First-principles data

[r2SCAN+rVV10//rev-vdW-DF2] the reaction SiI2CH3* → CH3* + SiI2* on Si-terminated NbSi2(10-12) (remark: not checked against measurements; the surface itself rearranges): reaction energy (each species adsorbed separately) = -0.36 eV
[RPBE//rev-vdW-DF2] Mo(321) surface reaction CpH_ads → Cp_ads + H_ads (remark: not checked against measurements): reaction energy (each species adsorbed separately) = -1.12 eV
[r2SCAN+rVV10] bare Ru(0001), reaction HfCp(NMe2)3 → Hf(C5H5)(NMe2)2* + NMe2* (HfCp(NMe2)3 = (cyclopentadienyl)tris(dimethylamido)hafnium) at a full inhibitor layer of aniline (bound by aniline → C6H6N* + ½ H2; 1.9 per nm²), 1.57 nm² cell (remark: not checked against measurements): reaction energy (from the separated reactants to the adsorbed products) = -0.69 eV
[rev-vdW-DF2//r2SCAN+rVV10] α-cristobalite SiO2(101) with 4.9 single silanols per nm², reaction O-HfCl3* + O → O-HfOCl2* + Cl (ligand's substitution by a radical; following O-H* + HfCl4 → O-HfCl3* + HCl; the grafted Hf is bonded to one O and one OH of the surface), 1.63 nm² cell (remark: not checked against measurements): reaction energy (from the separated reactants to the separated products) = -0.14 eV
[rev-vdW-DF2] dissociation of SiCl3N(C(CH3)(NCH3))(CH3)* into Me-amd* and SiCl3* on Si-terminated NiSi2(111), Me-amd: N,N'-dimethylacetamidinate (remark: not checked against measurements; a lower, chelated state may have been missed): reaction energy (each species adsorbed separately) = -1.15 eV
[RPBE//rev-vdW-DF2] *RhH(CO) → *Rh(CO) + *H over Rh(111) (remark: this method puts whole depositions too far uphill): reaction energy (each species adsorbed separately) = -0.17 eV
[RPBE//rev-vdW-DF2] the reaction IrHF5* + H* → IrF5* + H2* on Ir(111) (remark: this method puts whole depositions too far uphill): reaction energy (each species adsorbed separately) = 0.49 eV
[r2SCAN on r2SCAN+rVV10 geometries] amorphous Hf2Si2O5N2, reaction Hf-N + NH3 → Hf-NH2 + H-N of one molecule with one Hf-N bond, at one 2.01 Å bond picked for a low transition state and for a low product, with the attacked Hf bonded to 4 O and 2 N, and the leaving N to 2 Si and 1 Hf at angles of 121° and 138° to the bond (remark: the same calculation in r2SCAN+rVV10 missed its lab check on reaction energies; a learned potential made the glass; other bonds change too; the search is unsure in glasses with a metal; the attacked bond doesn't fully break): reaction energy (from the free gas and the empty glass, negative if favourable) = -1.20 eV